Relaxed structures from a DFT study of a regular O atom near the interface of Al2O3 on As-terminated In0.5Ga0.5As(001)

They can include metastable forms and reference structures, such as a clean host or a free molecule. Learned potentials proposed many of the starting structures, and made any amorphous part.

A reaction's end (Al58As56Ga24H5In24O81, charge +1), relaxed in r2SCAN:
248
Lattice="11.849 0 0 0 11.7451 0 -0.5169 -0.4714 31.2563" pbc="T T T"
As 0.916 0.726 0.228
As 4.134 4.707 0.219
As 7.954 2.072 0.262
As 8.112 7.739 0.265
As 10.641 4.831 0.414
H 5.243 5.729 0.42
As 0.665 6.497 0.515
As 3.461 9.345 0.645
As 9.596 9.697 0.649
In 11.796 2.748 1.566
In 5.786 8.717 1.561
Ga 2.639 11.461 1.607
In 5.715 2.933 1.694
Ga 8.519 0 1.756
Ga 2.617 5.709 1.914
Ga 8.996 5.936 1.866
In 11.683 8.607 1.895
As 4.094 1.298 3.013
As 10.079 1.383 3.116
As 7.379 4.413 3.116
As 4.178 7.187 3.187
As 7.245 10.169 3.214
As 1.409 4.106 3.302
As 1.387 10.129 3.309
As 10.125 7.282 3.521
Ga 8.681 2.828 4.573
In 5.646 11.662 4.636
Ga 2.84 2.716 4.674
In 5.706 5.713 4.691
Ga 2.799 8.634 4.673
In 11.579 11.615 4.668
In 11.71 5.637 4.772
Ga 8.641 8.749 4.767
As 1.412 1.288 6.126
As 7.312 1.36 6.075
As 4.115 10.15 6.138
As 4.158 4.198 6.161
As 10.011 4.227 6.156
As 1.443 7.18 6.163
As 7.274 7.225 6.16
As 10.027 10.179 6.201
Ga 8.658 -0.087 7.589
In 5.755 2.768 7.636
In 11.663 2.772 7.584
Ga 2.782 5.694 7.587
Ga 8.661 5.75 7.589
In 5.705 8.703 7.632
In 11.652 8.651 7.602
Ga 2.748 11.579 7.613
As 4.13 1.298 9.086
As 10.045 1.333 9.059
As 1.395 4.264 9.055
As 7.317 4.289 9.088
As 4.115 7.176 9.05
As 10.025 7.203 9.075
As 1.391 10.121 9.089
As 7.32 10.183 9.074
In 11.637 -0.134 10.524
Ga 2.763 2.795 10.498
Ga 8.712 2.823 10.503
In 5.692 5.745 10.546
In 11.605 5.696 10.519
Ga 2.744 8.606 10.514
Ga 8.671 8.708 10.532
In 5.744 -0.13 10.582
As 1.366 1.384 11.968
As 7.351 1.41 12.006
As 4.101 4.249 12.015
As 10.06 4.209 12.036
As 1.343 7.157 11.982
As 7.291 7.225 11.995
As 4.162 10.045 11.955
As 10.056 10.164 12.022
Ga 2.765 -0.177 13.246
Ga 8.763 -0.005 13.449
Ga 2.641 5.649 13.446
Ga 8.64 5.708 13.386
In 5.786 2.887 13.504
In -0.215 8.642 13.467
In -0.184 2.79 13.58
In 5.696 8.615 13.551
As 4.065 1.308 14.715
As 7.42 10.218 14.838
As 1.38 10.265 14.767
As 3.978 7.085 14.896
As 9.955 7.135 14.857
As 10.11 1.349 15.135
As 1.367 4.242 15.126
As 7.315 4.423 15.05
In 5.868 0.119 16.089
Ga 2.767 8.822 16.158
Ga 8.812 8.785 16.307
Ga 2.753 2.539 16.424
Ga 8.73 2.971 16.477
In 5.493 5.708 16.549
In 11.511 5.777 16.465
In -0.107 -0.219 16.596
As 0.732 7.971 17.473
As 6.571 7.957 17.505
H 5.012 10.744 17.587
As 2.11 0.557 17.748
As 4.564 3.522 17.724
H 8.477 0.352 17.752
As 7.385 1.401 17.828
As 4.508 9.32 17.943
As 10.639 9.473 17.923
As 9.999 4.528 18.258
H 1.102 7.703 18.918
Al 3.031 3.957 19.431
O 9.645 -0.222 19.739
O 1.428 4.677 19.753
O 6.887 5.919 19.825
Al -0.146 3.769 19.874
Al 6.928 7.868 19.916
Al 1.577 1.063 20.041
O 0.014 1.985 19.953
Al 8.64 5.728 19.982
O 6.955 9.658 20.163
O 4.614 0.34 20.297
Al 7.486 1.768 20.3
O 8.782 7.508 20.4
Al 10.433 1.072 20.512
O 9.162 2.357 20.532
O 2.777 2.464 20.53
O 3.839 5.175 20.55
Al 8.383 10.677 20.513
O 6.08 2.796 20.723
Al 4.489 1.945 20.778
Al 5.713 10.859 20.75
Al 5.484 5.771 20.88
O 7.206 0.175 21.038
Al 2.151 5.85 21.041
O 5.472 7.544 21.094
O 1.156 -0.106 21.259
O 2.659 7.529 21.408
O 11.164 3.886 21.601
O 8.748 4.978 21.61
O 0.407 6.406 21.597
Al 9.873 8.249 21.665
O -0.279 8.907 21.837
O 9.156 9.874 21.88
Al 9.355 3.349 22.03
Al 4.157 8.336 22.03
O 4.771 10.051 22.063
O 10.524 0.763 22.288
O 6.241 5.146 22.405
Al 1.106 7.871 22.386
Al 0.678 10.422 22.364
O 4.382 2.669 22.499
Al 6.162 3.348 22.471
O 2.005 4.785 22.512
O 7.792 2.563 22.623
Al 0.199 5.015 22.64
Al 2.732 3.255 22.874
Al 7.928 5.915 22.933
O 9.308 7.171 22.991
O 1.967 9.416 23.026
Al 9.751 10.851 23.23
Al 11.422 1.864 23.362
O 1.255 2.444 23.353
Al 4.807 10.987 23.627
O 5.901 0.765 23.735
O 10.105 3.021 23.689
O 4.12 7.726 23.729
O 11.432 10.736 23.816
O 8.491 0.036 24.015
Al 7.489 1.491 24.011
O 1.247 7.32 24.088
O 3.551 0.522 24.152
O 7.106 7.088 24.219
O 6.117 3.162 24.31
O -0.388 5.185 24.328
O 8.314 4.864 24.393
O 6.159 10.036 24.405
Al 4.655 1.941 24.47
O 9.079 9.453 24.531
Al 8.829 7.73 24.627
Al 2.598 8.581 24.575
O 3.251 3.313 24.664
Al 5.415 7.195 24.796
Al 9.967 4.319 24.922
O 3.786 9.971 24.874
O -0.039 1.394 25.037
Al 7.746 10.467 24.99
Al 6.69 4.62 25.13
Al 1.514 2.375 25.264
O 5.137 5.49 25.285
Al 0.826 6.115 25.328
Al -0.128 -0.302 25.411
Al 3.034 -0.301 25.704
O 7.909 1.669 25.809
Al 3.626 4.633 25.85
O 2.479 5.897 25.947
O 1.368 10.733 25.939
O 9.59 6.962 25.955
Al 5.349 9.852 26.024
O 2.471 1.297 26.315
O 4.962 1.965 26.282
O 0.979 3.671 26.277
O 5.353 8.093 26.33
O 2.251 8.431 26.331
O 10.316 0.022 26.489
O 9.867 3.461 26.46
Al 9.544 1.665 26.606
O 7.141 10.258 26.623
Al 6.576 2.315 26.793
O 6.829 4.08 26.773
O 0.305 6.716 26.913
O 4.436 11.112 26.902
Al 10.589 7.547 27.259
O 11.157 9.245 27.272
Al 1.15 9.546 27.352
O 3.532 3.854 27.476
Al 2.153 6.974 27.494
Al 3.514 2.034 27.569
Al 1.111 3.652 28.012
Al 10.64 10.817 28.006
Al 5.221 7.612 28.064
Al 9.706 3.7 28.32
O 3.85 6.517 28.253
Al 7.715 10.006 28.288
O 9.397 1.922 28.377
Al 6.77 4.84 28.368
O 6.606 6.576 28.436
O 8.438 8.449 28.37
O 0.484 11.126 28.376
O 6.919 2.009 28.454
O 1.872 2.13 28.646
O 11.363 4.096 28.712
O 1.692 5.297 28.714
O 1.784 8.438 28.672
O 9.07 11.104 28.749
Al 4.769 11.212 28.672
O 8.478 4.905 28.774
O 10.355 6.747 28.848
O 4.715 9.15 28.796
O 4.474 1.332 28.924
Al 3.633 4.889 29.002
O 6.565 11.156 29.038
Al 8.456 6.849 29.113
Al 8.021 0.795 29.233
O 5.442 4.091 29.239
O 2.989 11.034 29.199
Al 1.563 0.452 29.366
Al -0.078 5.727 29.373
Al 3.069 9.269 29.597
Al 5.688 2.349 29.728
H 9.511 9.427 30.479

A reaction's end (Al58As56Ga24H5In24O81, charge +1), relaxed in r2SCAN:
248
Lattice="11.849 0 0 0 11.7451 0 -0.5169 -0.4714 31.2563" pbc="T T T"
As 0.919 0.723 0.225
As 4.135 4.7 0.213
As 7.95 2.071 0.256
As 8.111 7.736 0.261
As 10.638 4.821 0.408
H 5.246 5.719 0.417
As 0.661 6.489 0.516
As 3.462 9.341 0.639
As 9.596 9.693 0.647
In 11.796 2.742 1.567
In 5.785 8.712 1.562
Ga 2.639 11.455 1.606
In 5.714 2.925 1.697
Ga 8.519 -0.005 1.756
Ga 2.617 5.701 1.912
Ga 8.996 5.928 1.861
In 11.682 8.601 1.897
As 4.094 1.289 3.015
As 10.079 1.375 3.117
As 7.38 4.406 3.117
As 4.178 7.179 3.186
As 7.247 10.162 3.214
As 1.41 4.099 3.302
As 1.389 10.121 3.309
As 10.124 7.271 3.52
Ga 8.682 2.82 4.577
In 5.644 11.649 4.64
Ga 2.84 2.707 4.676
In 5.705 5.704 4.693
Ga 2.8 8.624 4.676
In 11.579 11.605 4.671
In 11.71 5.628 4.775
Ga 8.641 8.738 4.769
As 1.414 1.277 6.129
As 7.312 1.348 6.076
As 4.117 10.136 6.145
As 4.159 4.188 6.164
As 10.013 4.216 6.161
As 1.445 7.169 6.166
As 7.275 7.214 6.163
As 10.029 10.166 6.204
Ga 8.655 -0.101 7.591
In 5.755 2.754 7.64
In 11.667 2.761 7.59
Ga 2.783 5.683 7.594
Ga 8.662 5.739 7.594
In 11.655 8.638 7.609
In 5.705 8.684 7.642
Ga 2.748 11.566 7.619
As 4.131 1.285 9.092
As 10.044 1.318 9.056
As 1.399 4.251 9.063
As 7.317 4.277 9.09
As 4.117 7.158 9.065
As 10.029 7.188 9.082
As 1.395 10.106 9.096
As 7.321 10.167 9.082
In 11.626 -0.157 10.523
Ga 2.766 2.782 10.512
Ga 8.715 2.811 10.5
In 11.61 5.683 10.529
Ga 2.749 8.594 10.53
Ga 8.678 8.694 10.542
In 5.736 -0.153 10.588
In 5.684 5.713 10.562
As 1.349 1.368 11.962
As 7.356 1.392 11.996
As 4.112 4.212 12.048
As 10.062 4.189 12.041
As 1.346 7.143 11.994
As 7.3 7.194 11.994
As 4.159 10.033 11.978
As 10.057 10.15 12.038
Ga 2.74 -0.179 13.254
Ga 8.651 5.685 13.399
Ga 8.753 -0.01 13.453
In 5.809 2.832 13.532
Ga 2.655 5.639 13.456
In -0.212 8.63 13.485
In -0.182 2.775 13.588
In 5.738 8.604 13.553
As 4.077 1.272 14.723
As 1.402 10.225 14.792
As 3.992 7.084 14.897
As 9.952 7.123 14.868
As 7.434 10.245 14.865
As 1.373 4.227 15.128
As 7.317 4.395 15.067
As 10.124 1.317 15.152
In 5.369 11.257 16.084
Ga 2.802 8.796 16.229
Ga 8.767 8.746 16.326
Ga 2.751 2.51 16.417
Ga 8.774 2.966 16.457
In 11.525 5.776 16.462
In 5.498 5.712 16.552
In -0.088 11.483 16.61
H 6.116 1.3 17.417
As 0.727 7.962 17.499
As 6.563 7.951 17.504
H 8.067 0.152 17.666
As 4.528 3.542 17.726
As 2.122 0.548 17.771
As 4.615 9.533 17.844
As 10.621 9.454 17.932
As 7.493 1.5 18.019
As 10.004 4.532 18.255
H 1.08 7.679 18.945
Al 3.015 3.981 19.434
O 9.606 -0.172 19.719
O 1.418 4.698 19.758
O 6.885 5.925 19.821
Al -0.147 3.782 19.876
Al 6.928 7.882 19.899
O 0.029 1.999 19.962
Al 8.636 5.739 19.969
Al 1.589 1.074 20.057
O 6.957 9.668 20.155
O 4.605 0.373 20.31
O 8.781 7.514 20.394
Al 10.455 1.073 20.511
Al 8.373 10.693 20.51
Al 7.52 1.814 20.578
O 9.219 2.383 20.553
O 2.764 2.497 20.57
O 3.833 5.192 20.551
O 6.058 2.847 20.724
Al 5.691 10.861 20.714
Al 4.486 1.98 20.766
Al 5.479 5.79 20.866
Al 2.148 5.873 21.038
O 7.187 0.158 21.092
O 5.468 7.56 21.078
O 1.15 -0.093 21.271
O 2.655 7.549 21.406
O 11.174 3.915 21.61
O 8.74 4.992 21.606
O 0.404 6.425 21.596
Al 9.875 8.262 21.65
O -0.28 8.921 21.836
O 9.166 9.89 21.865
Al 9.394 3.392 22.024
Al 4.156 8.345 22.023
O 4.756 10.06 22.043
O 10.53 0.753 22.287
O 6.234 5.177 22.405
Al 1.104 7.887 22.387
Al 0.671 10.433 22.373
O 7.761 2.521 22.517
O 4.383 2.683 22.511
Al 6.128 3.391 22.47
O 2.01 4.805 22.511
Al 0.213 5.04 22.645
Al 2.719 3.258 22.842
Al 7.927 5.94 22.926
O 9.305 7.191 22.985
O 1.957 9.426 23.036
Al 9.747 10.858 23.229
O 1.239 2.461 23.345
Al 11.414 1.863 23.362
Al 4.8 10.993 23.609
O 5.892 0.771 23.74
O 10.076 3.012 23.684
O 4.12 7.733 23.722
O 11.426 10.741 23.825
O 8.482 0.056 24
Al 7.473 1.511 24
O 3.54 0.528 24.137
O 1.246 7.317 24.084
O 7.109 7.093 24.224
O 6.164 3.161 24.29
O -0.392 5.184 24.327
O 8.319 4.866 24.373
O 6.152 10.041 24.388
Al 4.644 1.947 24.455
O 9.069 9.473 24.52
O 3.245 3.32 24.649
Al 8.83 7.748 24.623
Al 2.596 8.585 24.573
Al 5.412 7.198 24.79
Al 9.966 4.322 24.919
O 3.783 9.978 24.865
O -0.039 1.405 25.035
Al 7.734 10.486 24.975
Al 6.701 4.633 25.127
Al 1.515 2.39 25.253
O 5.139 5.487 25.269
Al 0.828 6.113 25.329
Al -0.129 -0.291 25.414
Al 3.031 -0.291 25.693
O 7.906 1.68 25.8
Al 3.623 4.636 25.841
O 2.485 5.908 25.944
O 9.591 6.976 25.947
O 1.368 10.745 25.939
Al 5.343 9.859 26.011
O 2.473 1.31 26.302
O 4.961 1.989 26.264
O 0.98 3.689 26.267
O 5.348 8.098 26.321
O 2.248 8.44 26.327
O 10.312 0.031 26.487
O 9.865 3.466 26.456
Al 9.538 1.67 26.605
O 7.135 10.267 26.609
Al 6.574 2.324 26.788
O 6.834 4.09 26.765
O 0.305 6.722 26.909
O 4.436 11.125 26.889
Al 10.59 7.555 27.254
O 11.156 9.253 27.267
Al 1.149 9.556 27.35
O 3.528 3.863 27.47
Al 2.152 6.983 27.493
Al 3.51 2.044 27.561
Al 1.111 3.663 28.004
Al 10.637 10.823 28.005
Al 5.22 7.62 28.057
Al 9.704 3.705 28.321
O 3.849 6.525 28.251
Al 7.711 10.013 28.275
O 9.392 1.929 28.374
O 6.915 2.017 28.448
Al 6.769 4.848 28.363
O 6.604 6.584 28.426
O 8.433 8.457 28.361
O 0.48 11.135 28.372
O 1.867 2.137 28.635
O 11.362 4.104 28.703
O 1.69 5.305 28.71
O 1.782 8.447 28.668
O 9.065 11.11 28.741
Al 4.765 11.219 28.66
O 8.477 4.913 28.769
O 10.354 6.756 28.843
O 4.713 9.16 28.784
O 4.472 1.34 28.91
Al 3.632 4.896 28.998
O 6.561 11.164 29.025
Al 8.454 6.859 29.109
Al 8.013 0.798 29.23
O 5.44 4.098 29.23
O 2.987 11.041 29.19
Al 1.561 0.46 29.363
Al -0.08 5.733 29.373
Al 3.069 9.277 29.593
Al 5.683 2.356 29.724
H 9.514 9.424 30.478

A reaction's end (Al58As56Ga24H5In24O81, charge +1), relaxed in r2SCAN:
248
Lattice="11.849 0 0 0 11.7451 0 -0.5169 -0.4714 31.2563" pbc="T T T"
As 0.915 0.726 0.225
As 4.132 4.706 0.215
As 7.955 2.076 0.264
As 8.112 7.74 0.261
As 10.637 4.825 0.408
H 5.242 5.725 0.422
As 0.661 6.492 0.515
As 3.459 9.343 0.642
As 9.596 9.697 0.649
In 11.794 2.746 1.566
In 5.784 8.718 1.56
Ga 2.637 11.459 1.605
In 5.712 2.929 1.695
Ga 8.52 -0.002 1.756
Ga 2.614 5.705 1.913
Ga 8.995 5.932 1.861
In 11.682 8.604 1.894
As 4.092 1.294 3.011
As 10.079 1.379 3.115
As 7.377 4.41 3.113
As 4.177 7.183 3.183
As 7.246 10.167 3.212
As 1.408 4.102 3.3
As 1.386 10.125 3.306
As 10.123 7.277 3.517
Ga 8.68 2.823 4.571
In 5.645 11.657 4.635
Ga 2.838 2.711 4.673
In 5.704 5.709 4.689
Ga 2.798 8.628 4.669
In 11.578 11.609 4.667
In 11.708 5.633 4.771
Ga 8.64 8.743 4.765
As 1.413 1.281 6.123
As 7.313 1.354 6.073
As 4.114 10.142 6.132
As 4.159 4.191 6.158
As 10.01 4.22 6.152
As 1.443 7.173 6.16
As 7.274 7.218 6.157
As 10.028 10.172 6.199
Ga 8.658 -0.095 7.588
In 5.755 2.761 7.635
In 11.662 2.764 7.579
Ga 2.781 5.686 7.585
Ga 8.659 5.741 7.586
In 11.654 8.644 7.601
In 5.702 8.693 7.627
Ga 2.749 11.569 7.609
As 1.395 4.251 9.05
As 4.116 7.166 9.049
As 4.131 1.287 9.081
As 10.049 1.323 9.056
As 7.318 4.281 9.086
As 10.026 7.191 9.068
As 1.394 10.112 9.087
As 7.316 10.173 9.067
In 11.642 -0.144 10.525
Ga 2.761 2.78 10.495
Ga 8.711 2.81 10.499
In 5.688 5.731 10.548
In 11.604 5.682 10.512
Ga 2.748 8.597 10.513
Ga 8.669 8.697 10.521
In 5.744 -0.14 10.579
As 1.373 1.369 11.973
As 7.356 1.396 12.001
As 4.107 4.22 12.012
As 10.061 4.194 12.032
As 1.343 7.143 11.974
As 7.293 7.213 11.989
As 4.163 10.036 11.956
As 10.046 10.156 12.005
Ga 2.785 -0.178 13.263
Ga 8.753 -0.027 13.45
Ga 2.64 5.62 13.423
Ga 8.642 5.693 13.378
In 11.614 8.627 13.44
In 5.783 2.847 13.512
In 5.733 8.639 13.547
In -0.185 2.771 13.578
As 4.11 1.264 14.747
As 1.359 10.246 14.74
As 9.951 7.124 14.848
As 3.992 7.063 14.854
As 7.404 10.264 14.869
As 7.311 4.404 15.039
As 10.108 1.33 15.137
As 1.372 4.224 15.121
Ga 2.665 8.713 16.096
In 5.749 -0.004 16.298
Ga 8.79 8.776 16.284
Ga 2.765 2.506 16.403
In 11.491 5.741 16.446
Ga 8.704 2.939 16.465
In 5.48 5.68 16.529
In -0.102 -0.243 16.589
As 4.694 9.554 17.396
As 0.698 7.933 17.482
As 6.584 7.921 17.492
As 2.119 0.534 17.746
As 4.555 3.511 17.726
H 8.464 0.344 17.775
As 7.369 1.391 17.845
As 10.624 9.458 17.912
As 9.979 4.524 18.258
H 1.121 7.7 18.917
H 4.336 9.672 18.867
Al 3.023 3.974 19.422
O 9.667 -0.211 19.733
O 1.423 4.694 19.751
O 6.881 5.954 19.819
O 0.02 2.002 19.947
Al -0.152 3.786 19.869
Al 6.92 7.899 19.915
Al 1.578 1.073 20.032
Al 8.635 5.751 19.976
O 6.942 9.694 20.153
O 4.643 0.356 20.307
Al 7.496 1.79 20.299
O 8.772 7.535 20.396
Al 10.442 1.087 20.51
O 9.172 2.373 20.537
O 2.778 2.473 20.51
O 3.834 5.196 20.538
Al 8.398 10.693 20.498
O 6.088 2.816 20.72
Al 4.494 1.971 20.759
Al 5.755 10.911 20.808
Al 5.476 5.799 20.87
Al 2.149 5.868 21.036
O 7.245 0.2 21.065
O 5.453 7.578 21.074
O 1.162 -0.091 21.258
O 2.658 7.55 21.404
O 11.164 3.905 21.599
O 8.744 4.999 21.604
O 0.407 6.423 21.597
Al 9.874 8.267 21.661
O -0.278 8.925 21.835
O 9.155 9.89 21.873
Al 9.357 3.372 22.029
Al 4.149 8.358 22.042
O 4.777 10.072 22.071
O 10.531 0.776 22.287
O 6.235 5.173 22.394
Al 1.105 7.888 22.386
Al 0.679 10.439 22.364
O 4.379 2.692 22.486
Al 6.159 3.372 22.465
O 2.008 4.805 22.508
O 7.792 2.59 22.624
Al 0.201 5.03 22.639
Al 2.734 3.276 22.875
Al 7.926 5.935 22.93
O 9.308 7.189 22.986
O 1.973 9.432 23.023
Al 9.751 10.869 23.225
Al 11.423 1.881 23.361
O 1.255 2.466 23.352
Al 4.803 11.007 23.639
O 5.899 0.784 23.726
O 10.106 3.038 23.687
O 4.12 7.742 23.732
O 11.432 10.747 23.815
O 8.493 0.054 24.013
Al 7.489 1.509 24.005
O 1.247 7.339 24.088
O 3.551 0.54 24.156
O 7.106 7.11 24.212
O 6.111 3.182 24.304
O -0.388 5.202 24.326
O 8.312 4.882 24.39
O 6.16 10.061 24.41
Al 4.656 1.959 24.469
O 9.078 9.471 24.525
Al 8.83 7.748 24.623
Al 2.596 8.598 24.579
O 3.254 3.329 24.663
Al 5.417 7.211 24.799
Al 9.967 4.336 24.922
O 3.786 9.987 24.876
O -0.034 1.406 25.033
Al 7.75 10.487 24.993
Al 6.691 4.632 25.132
Al 1.514 2.39 25.263
O 5.14 5.507 25.287
Al 0.826 6.131 25.327
Al -0.128 -0.289 25.409
Al 3.034 -0.285 25.708
O 7.905 1.685 25.805
Al 3.627 4.649 25.851
O 2.479 5.913 25.945
O 1.368 10.746 25.935
O 9.591 6.979 25.951
Al 5.353 9.869 26.03
O 2.471 1.313 26.317
O 4.962 1.981 26.281
O 0.98 3.686 26.276
O 5.356 8.109 26.331
O 2.252 8.446 26.333
O 10.315 0.038 26.487
O 9.866 3.475 26.458
Al 9.541 1.68 26.605
O 7.145 10.272 26.625
Al 6.576 2.326 26.796
O 6.83 4.091 26.773
O 0.304 6.733 26.91
O 4.438 11.129 26.903
Al 10.587 7.563 27.258
O 11.156 9.261 27.269
Al 1.149 9.561 27.353
O 3.532 3.868 27.476
Al 2.151 6.987 27.496
Al 3.515 2.049 27.571
Al 1.112 3.667 28.011
Al 10.641 10.833 28.006
Al 5.222 7.625 28.064
Al 9.706 3.712 28.322
O 3.85 6.53 28.252
Al 7.718 10.017 28.29
O 9.396 1.935 28.375
Al 6.771 4.854 28.367
O 6.606 6.589 28.431
O 8.44 8.46 28.367
O 0.486 11.141 28.371
O 6.919 2.02 28.456
O 1.872 2.144 28.647
O 11.364 4.109 28.709
O 1.692 5.313 28.711
O 1.782 8.452 28.672
O 9.072 11.117 28.749
Al 4.769 11.225 28.675
O 8.479 4.919 28.771
O 10.357 6.76 28.846
O 4.714 9.164 28.793
O 4.475 1.345 28.924
Al 3.634 4.902 29.003
O 6.565 11.167 29.039
Al 8.458 6.861 29.113
Al 8.021 0.806 29.236
O 5.443 4.104 29.238
O 2.99 11.046 29.2
Al 1.564 0.465 29.368
Al -0.077 5.739 29.373
Al 3.068 9.281 29.598
Al 5.688 2.363 29.732
H 9.513 9.428 30.479

A reaction's end (Al58As56Ga24H5In24O81, charge +1), relaxed in HSE06:
248
Lattice="11.849 0 0 0 11.7451 0 -0.5169 -0.4714 31.2563" pbc="T T T"
As 0.911 0.724 0.227
As 4.153 4.716 0.216
As 7.962 2.078 0.26
As 8.113 7.744 0.276
As 10.649 4.829 0.404
H 5.255 5.744 0.416
As 0.658 6.494 0.509
As 3.451 9.329 0.648
As 9.593 9.689 0.655
In 11.804 2.752 1.561
In 5.785 8.727 1.555
Ga 2.646 11.464 1.597
In 5.713 2.934 1.685
Ga 8.523 0.002 1.752
Ga 2.622 5.718 1.902
Ga 9.001 5.93 1.861
In 11.686 8.606 1.885
As 4.102 1.3 3.007
As 10.088 1.386 3.108
As 7.378 4.408 3.107
As 4.187 7.193 3.177
As 7.243 10.175 3.206
As 1.409 4.115 3.291
As 1.387 10.13 3.296
As 10.133 7.282 3.511
Ga 8.687 2.829 4.568
In 5.649 11.665 4.633
Ga 2.84 2.72 4.667
In 5.71 5.716 4.68
Ga 2.801 8.637 4.665
In 11.584 11.616 4.658
In 11.714 5.642 4.766
Ga 8.643 8.751 4.758
As 1.409 1.292 6.119
As 7.312 1.362 6.071
As 4.12 10.154 6.132
As 4.166 4.204 6.152
As 10.019 4.232 6.15
As 1.441 7.185 6.158
As 7.274 7.227 6.152
As 10.035 10.182 6.192
Ga 8.662 -0.084 7.585
In 5.758 2.774 7.629
In 11.666 2.777 7.578
Ga 2.785 5.699 7.582
Ga 8.665 5.754 7.585
In 5.708 8.706 7.623
In 11.655 8.657 7.597
Ga 2.751 11.585 7.609
As 4.122 7.182 9.047
As 4.138 1.305 9.081
As 10.052 1.338 9.056
As 1.393 4.268 9.051
As 7.316 4.293 9.083
As 10.033 7.209 9.072
As 1.388 10.127 9.086
As 7.319 10.185 9.069
In 11.64 -0.129 10.524
Ga 2.765 2.803 10.497
Ga 8.713 2.827 10.501
In 5.694 5.749 10.541
In 11.61 5.703 10.516
Ga 2.747 8.613 10.512
Ga 8.675 8.713 10.53
In 5.748 -0.124 10.574
As 1.364 1.392 11.969
As 7.347 1.413 12.005
As 10.066 4.217 12.033
As 4.108 4.257 12.015
As 1.343 7.164 11.983
As 7.288 7.229 11.992
As 4.17 10.054 11.952
As 10.062 10.17 12.022
Ga 2.771 -0.167 13.245
Ga 8.763 0 13.45
Ga 2.645 5.657 13.449
Ga 8.639 5.711 13.384
In 5.785 2.891 13.501
In -0.212 8.649 13.467
In 5.697 8.62 13.545
In -0.184 2.797 13.578
As 4.069 1.319 14.723
As 7.41 10.221 14.838
As 1.382 10.273 14.763
As 3.986 7.097 14.899
As 9.96 7.139 14.854
As 10.111 1.358 15.135
As 1.361 4.251 15.127
As 7.309 4.425 15.051
In 5.869 0.127 16.09
Ga 2.769 8.834 16.159
Ga 8.815 8.792 16.298
Ga 2.748 2.551 16.43
Ga 8.731 2.98 16.483
In 5.491 5.712 16.548
In 11.51 5.787 16.467
In -0.1 -0.207 16.584
As 0.719 7.988 17.458
As 6.573 7.959 17.505
H 5.017 10.754 17.615
As 2.117 0.554 17.745
As 4.572 3.524 17.726
H 8.481 0.359 17.753
As 7.385 1.404 17.831
As 4.525 9.32 17.939
As 10.643 9.491 17.903
As 10.007 4.53 18.262
H 1.089 7.719 18.901
Al 3.036 3.947 19.442
O 9.636 -0.218 19.745
O 1.435 4.666 19.763
O 6.89 5.922 19.834
Al -0.14 3.761 19.883
Al 6.926 7.865 19.92
Al 1.572 1.049 20.043
O 0.012 1.977 19.957
Al 8.641 5.73 19.991
O 6.955 9.653 20.175
O 4.613 0.328 20.306
Al 7.487 1.76 20.311
O 8.784 7.508 20.403
Al 10.431 1.068 20.52
O 9.161 2.356 20.537
O 2.782 2.45 20.537
Al 8.38 10.677 20.517
O 3.844 5.169 20.557
O 6.078 2.784 20.729
Al 4.492 1.931 20.784
Al 5.711 10.85 20.759
Al 5.487 5.768 20.886
O 7.2 0.168 21.04
Al 2.158 5.84 21.052
O 5.47 7.538 21.1
O 1.136 -0.123 21.254
O 2.661 7.521 21.414
O 11.169 3.879 21.608
O 8.752 4.974 21.614
O 0.419 6.389 21.607
Al 9.86 8.249 21.675
O -0.288 8.888 21.845
O 9.159 9.878 21.881
Al 9.357 3.344 22.034
Al 4.155 8.33 22.037
O 4.769 10.045 22.071
O 10.522 0.763 22.294
O 6.245 5.135 22.407
Al 1.106 7.859 22.389
Al 0.661 10.408 22.363
O 4.386 2.658 22.504
Al 6.163 3.337 22.474
O 2.015 4.775 22.518
O 7.792 2.554 22.625
Al 0.212 4.999 22.65
Al 2.739 3.245 22.874
Al 7.928 5.902 22.939
O 9.282 7.173 22.994
O 1.954 9.407 23.025
Al 9.741 10.846 23.242
Al 11.427 1.862 23.357
O 1.257 2.446 23.35
Al 4.802 10.982 23.636
O 5.9 0.759 23.748
O 10.11 3.016 23.688
O 4.116 7.726 23.735
O 11.421 10.729 23.82
O 8.483 0.031 24.026
Al 7.484 1.491 24.019
O 1.249 7.312 24.089
O 3.555 0.516 24.158
O 7.095 7.059 24.24
O 6.122 3.157 24.313
O -0.384 5.178 24.335
O 8.319 4.855 24.396
O 6.146 10.03 24.413
Al 4.656 1.934 24.477
O 9.055 9.448 24.525
Al 8.813 7.724 24.632
Al 2.589 8.578 24.573
O 3.252 3.304 24.663
Al 5.402 7.186 24.805
Al 9.971 4.306 24.921
O 3.777 9.967 24.878
O -0.022 1.387 25.023
Al 7.73 10.464 24.992
Al 6.686 4.627 25.124
Al 1.522 2.369 25.26
O 5.122 5.48 25.283
Al 0.823 6.119 25.334
Al -0.125 -0.3 25.41
Al 3.034 -0.304 25.708
O 7.906 1.671 25.813
Al 3.612 4.624 25.853
O 1.366 10.733 25.943
O 2.472 5.895 25.954
O 9.591 6.98 25.957
Al 5.341 9.843 26.031
O 2.476 1.293 26.315
O 4.96 1.97 26.285
O 0.991 3.661 26.277
O 5.344 8.085 26.336
O 2.234 8.428 26.325
O 10.329 0.038 26.494
O 9.868 3.455 26.461
Al 9.534 1.667 26.616
O 7.132 10.248 26.623
Al 6.573 2.327 26.787
O 6.825 4.09 26.767
O 0.302 6.717 26.92
O 4.433 11.107 26.902
Al 10.586 7.552 27.262
O 11.154 9.25 27.277
Al 1.144 9.545 27.352
O 3.525 3.851 27.479
Al 2.151 6.977 27.494
Al 3.512 2.032 27.57
Al 1.119 3.65 28.009
Al 10.644 10.824 28.006
Al 5.216 7.609 28.07
Al 9.704 3.702 28.324
O 3.844 6.516 28.258
Al 7.714 10.007 28.286
O 9.391 1.927 28.382
O 6.918 2.011 28.445
Al 6.768 4.843 28.366
O 6.6 6.576 28.445
O 8.43 8.452 28.382
O 0.487 11.12 28.38
O 1.874 2.125 28.645
O 11.365 4.094 28.701
O 1.691 5.29 28.718
O 1.792 8.444 28.665
O 9.069 11.109 28.737
Al 4.77 11.213 28.669
O 8.474 4.908 28.77
O 10.35 6.747 28.845
O 4.717 9.149 28.798
O 4.476 1.331 28.921
Al 3.628 4.887 29
O 6.565 11.158 29.035
Al 8.452 6.852 29.117
Al 8.014 0.795 29.228
O 5.442 4.089 29.234
O 2.997 11.035 29.208
Al 1.567 0.449 29.369
Al -0.081 5.724 29.362
Al 3.072 9.271 29.598
Al 5.69 2.349 29.718
H 9.492 9.427 30.482
